Computed values

1. Ti5O (C2/c): r²SCAN mean distance from O to its 6 nearest neighbours 2.073 Å